Calculated properties

compound & space group & system & functional & remark & result \\
\hline
GeSi2 & Imma & at 4.5 GPa & DFT-PBEsol & - & hole eff. mass (directional harmonic avg.) 0.190 mₑ \\
Bi$_4$S$_3$Te$_3$ & - & two-dimensional crystal, +2.4% in-plane biaxial strain & GLLB-SC & doubtful & hole eff. mass (directional harmonic avg.) 0.314 mₑ \\
BrIPb & - & two-dimensional crystal & DFT-r2SCAN & - & hole eff. mass (directional harmonic avg.) 1.411 mₑ \\
NbO$_6$Pb$_2$Sb & Amm2 & +1.2% biaxial strain parallel to (001) & DFT-PBEsol & - & hole eff. mass (directional harmonic avg.) 0.447 mₑ; strain-induced change in total energy 1.424 meV atom⁻¹; average in-plane stress (σ$_{xx}$ + σ$_{yy}$)/2 (tensile > 0) 1.325 GPa \\
strontium zinc tungstate & P2$_1$/c & +0.75% uniaxial strain parallel to [010] & DFT-PBEsol & doubtful & hole eff. mass (directional harmonic avg.) 0.865 mₑ \\
cotunnite-type calcium dihydride & Pnma & (010) biaxial strain, ε$_∥$ = -2.4%, ε$_⊥$ = 0 & WC & doubtful & hole eff. mass (directional harmonic avg.) 2.694 mₑ \\
BiSSbTe$_2$ & R3m & +2.4% biaxial strain parallel to (0001) & PBE+D3(BJ) & - & hole eff. mass (directional harmonic avg.) 0.134 mₑ; strain-induced change in total energy 7.577 meV atom⁻¹; average in-plane stress (σ$_{xx}$ + σ$_{yy}$)/2 (tensile > 0) 1.677 GPa \\
GeInO$_7$ScSi & P1 & +2.4% biaxial strain parallel to (001) & DFT-PBE & doubtful & hole eff. mass (directional harmonic avg.) 2.287 mₑ \\
Al$_5$AsP$_4$ & I$\bar{4}$ & -3% biaxial strain parallel to (001) & DFT-PBE & - & hole eff. mass (directional harmonic avg.) 0.334 mₑ \\
SnSe2 & - & sheet & DFT-r2SCAN & - & hole eff. mass (directional harmonic avg.) 0.367 mₑ \\
BiBr$_6$CuK$_2$ & Fm$\bar{3}$m & external pressure of 4 GPa & DFT-PBE & - & hole eff. mass (directional harmonic avg.) 0.328 mₑ \\
hafnium zirconate & P2$_1$/m & +1% uniaxial strain parallel to [100] & DFT (LDA) & doubtful & hole eff. mass (directional harmonic avg.) 1.196 mₑ \\